{"compound": "Hf₀.₅Zr₀.₅O₂:(Lu,Ta) in the polar Pca2₁ phase, on 3.12% and 3.12% of cation sites respectively", "system": "stress-free, one quasi-random Hf15Zr15LuTaO64 cell, uniform polarization reversal with the polar and spacer layers swapping roles", "method": "r2SCAN+rVV10", "average anion displacement during polarization switching, measured against the cations [Å]": 0.572, "effective charge per anion over the polarisation reversal path [e]": -1.96}
{"compound": "elementary step SiHF₃* + * → SiF₃* + H* on C54-TiSi₂(111) with Si termination", "method": "harmonic transition-state theory on r2SCAN+rVV10//rev-vdW-DF2", "remark": "the same calculation in rev-vdW-DF2 missed its lab check on barriers; DFT didn't follow the whole path", "log10 of the reverse rate constant in s⁻¹ at 300 °C, per site at unit coverages": 5.2, "log10 of the reactive uptake coefficient per gas-surface collision at T = 300 °C": -4.1}
{"compound": "TiO₂ in the rutile structure with Zr occupying 1 of the Ti sites in 8 formula units", "system": "(110) film at -2% biaxial strain, space group Imm2, the ideal rutile cell's axes a ≤ b, single domain at 0 K and fixed strain", "method": "DFT (PBEsol)", "remark": "the same calculation in r2SCAN+rVV10 missed its lab check; for one orientation of the dopants; the field probably drives it into or near another form; undoped rutile TiO2 comes out much too soft", "large-signal εr (E ⊥ film plane, ±1 MV/cm)": 271, "induced polarization along the film normal at E = 1 MV/cm (stiffer bias polarity) [μC cm⁻²]": 21.49, "out-of-plane energy storage density at 1 MV/cm (stiffer polarity) [J/cm³]": 12.27}
{"compound": "SiGe", "space_group": "F-43m, cubic", "system": "primary Si recoil, bonded to 4 Ge, 144-atom cell at 0 K, kicked about 3° off [111], 3° from pointing at a bonded neighbour, on a line that passes 0.1 Å from the Ge atom 2.4 Å ahead", "method": "r2SCAN molecular dynamics", "maximum excursion d_max of the primary knock-on atom (PKA) following a recoil of 17.2 eV [Å]": 2.62}